{"compound": "Zn₃CdS₃Se", "space_group": "Amm2, orthorhombic", "method": "MACE-MPA-0 (machine-learned potential)", "B0 [GPa]": 59}